DFT results

Within optB86b-vdW, SbTe [P-3m1, #164] is found to have a net magnetic moment μ of 0.0 μ_B/atom.
PbC2NH8I2Br [P1, #1] was studied in optB86b-vdW, where its net magnetic moment μ equals 0.0 μ_B/atom.
Within r²SCAN+rVV10, ordered ZnGe0.5Si0.5As2 [I-42m, #121] is found to have a net magnetic moment μ of 0.0 μ_B/atom.
Ac4Cd5In3 [P3m1, #156] was studied in r²SCAN+rVV10, where its net magnetic moment μ equals 0.0 μ_B/atom.
CuAlTe2 (copper aluminium ditelluride) [Pmc2_1, #26] was studied in r²SCAN+rVV10, where its net magnetic moment μ equals 0.0 μ_B/atom.
Within HSE06, Na2SrTa2Nb2O8 [Amm2] is found to have a net magnetic moment μ of 0.0 μ_B/atom.
Within r²SCAN+rVV10, Be3TeSe2 [Cmc2_1, #36] is found to have a net magnetic moment μ of 0.0 μ_B/atom.
LiIn3GaP3TeS [P2] was studied in r²SCAN+rVV10, where its net magnetic moment μ equals 0.0 μ_B/atom.
K4BaZn6P6 [P312, #149] was studied in r2SCAN, where its net magnetic moment μ equals 0.0 μ_B/atom.
ScSbS3 [R3m, #160] was studied in r²SCAN+rVV10, where its net magnetic moment μ equals 0.0 μ_B/atom.
Within HSE06+D3, Sm2Te3 [Pnma] (remark: 4f moments left out) is found to have a net magnetic moment μ of 0.0 μ_B/atom.
Nb2MoO8 [P2_1, #4] was studied in r²SCAN+rVV10, where its net magnetic moment μ equals 0.0 μ_B/atom.
Within HSE06, AgAlSeS [Cc, #9] is found to have a net magnetic moment μ of 0.0 μ_B/atom.
MnCo7 [Fm-3m] was studied in r2SCAN, where its net magnetic moment μ equals 2.0 μ_B/atom.
RbCu3O2 [P-3m1, #164] was studied in r²SCAN+U, where its net magnetic moment μ equals 0.0 μ_B/atom.
Within r²SCAN+U, NiSeO4 [Cmcm] is found to have a net magnetic moment μ of 0.0 μ_B/atom.